DFT results

zircon-type hafnium orthosilicate, Au<sub>i</sub>, in the energetically most favorable arrangement on its migration route by hybrid DFT (HSE06) (remark: a rival form or path lies close; not checked against measurements) → relaxation volume (charge -1, Fermi level at the valence band top) 15.3 Å³, relaxation volume (charge -1, Fermi level at the conduction band bottom) 11.3 Å³
baddeleyite-type hafnium dioxide, Sn<sub>Hf</sub>-W<sub>Hf</sub> associate, lowest-energy configuration for each charge state by DFT (r2SCAN) (remark: not checked against measurements) → relaxation volume (charge 0) -2.0 Å³
hexagonal lanthanum(III) oxide, Ge<sub>La</sub>-Y<sub>La</sub> associate, lowest-energy configuration for each charge state by DFT (r2SCAN) (remark: not checked against measurements) → relaxation volume (charge +1, Fermi level at the valence band top) -5.7 Å³, relaxation volume (charge +1, Fermi level at the conduction band bottom) -5.4 Å³, slope of the formation energy with tensile biaxial strain in the (001) plane (charge +1, Fermi level at the valence band top) 347 meV/%, slope of the formation energy with tensile strain under uniaxial stress along [100] (charge +1, Fermi level at the valence band top) 66 meV/%
aluminum nitride, Ca<sub>Al</sub>-Hf<sub>Al</sub> associate, lowest-energy configuration for each charge state by hybrid DFT (HSE06) (remark: not checked against measurements) → relaxation volume (charge -1, Fermi level at the valence band top) 22.0 Å³, relaxation volume (charge -1, Fermi level at the conduction band bottom) 15.0 Å³, slope of the formation energy with tensile biaxial strain in the (001) plane (charge -1, Fermi level at the valence band top) -629 meV/%, slope of the formation energy with tensile strain under uniaxial stress along [100] (charge -1, Fermi level at the valence band top, minimum over orientations) -227 meV/%, slope of the formation energy with tensile strain under uniaxial stress along [100] (charge -1, Fermi level at the valence band top, maximum over orientations) -215 meV/%
magnesia, N<sub>O</sub>-N<sub>O</sub> associate, lowest-energy configuration for each charge state by DFT (r2SCAN) (remark: not checked against measurements) → relaxation volume (charge +2, Fermi level at the valence band top) 14.7 Å³, relaxation volume (charge +2, Fermi level at the conduction band bottom) 34.3 Å³
anatase TiO2 [I41/amd], interstitial N, in the lowest form on its migration path by DFT-PBEsol (remark: not checked against measurements) → relaxation volume (charge -1, Fermi level at the valence band top) 3.0 Å³, relaxation volume (charge -1, Fermi level at the conduction band bottom) 4.2 Å³
m-zirconium oxide, vanadium at an interstitial site, in the energetically most favorable arrangement on its migration route by hybrid DFT (HSE06) (remark: a rival form or path lies close; not checked against measurements) → relaxation volume (charge +2, Fermi level at the valence band top) 7.2 Å³, relaxation volume (charge +2, Fermi level at the conduction band bottom) 6.0 Å³
theta-tantalum mononitride [#187], W<sub>Ta</sub>-v<sub>Ta</sub> associate, in the energetically most favorable arrangement on its migration route by DFT (r2SCAN) (remark: a rival form or path lies close; not checked against measurements) → relaxation volume -5.3 Å³
HfZrO4 [Pc], Al on Hf's site next to W on Hf's site, an ordered alloy, in its lowest form at each charge by DFT (r2SCAN) (remark: not checked against measurements) → relaxation volume (charge -1, Fermi level at the valence band top) -4.8 Å³, relaxation volume (charge -1, Fermi level at the conduction band bottom) -6.8 Å³
zinc-blende AlAs [F-43m], Ni on Al's site, in its lowest form at each charge by DD-r2SCAN (remark: not checked against measurements) → relaxation volume (charge -2, Fermi level at the valence band top) -2.0 Å³, relaxation volume (charge -2, Fermi level at the conduction band bottom) 3.9 Å³, slope of the formation energy with tensile biaxial strain in the (001) plane (charge -2, Fermi level at the valence band top) 10 meV/%, slope of the formation energy with tensile strain under uniaxial stress along [110] (charge -2, Fermi level at the valence band top, minimum over orientations) -3 meV/%, slope of the formation energy with tensile strain under uniaxial stress along [110] (charge -2, Fermi level at the valence band top, maximum over orientations) 13 meV/%
Nb [Im-3m], Mo on Nb's site by DFT (r2SCAN) (remark: the same calculation in PBEsol missed its lab check) → relaxation volume -2.8 Å³, slope of the formation energy with tensile biaxial strain in the (110) plane 14 meV/%, slope of the formation energy with tensile strain under uniaxial stress along [100] 9 meV/%
silicon, Au<sub>Si</sub>-S<sub>Si</sub> associate, lowest-energy configuration for each charge state by DD-r2SCAN → relaxation volume (charge 0) 2.7 Å³, slope of the formation energy with tensile biaxial strain in the (001) plane (charge 0, minimum over orientations) -68 meV/%, slope of the formation energy with tensile biaxial strain in the (001) plane (charge 0, maximum over orientations) 2 meV/%, slope of the formation energy with tensile strain under uniaxial stress along [110] (charge 0, minimum over orientations) -51 meV/%, slope of the formation energy with tensile strain under uniaxial stress along [110] (charge 0, maximum over orientations) 30 meV/%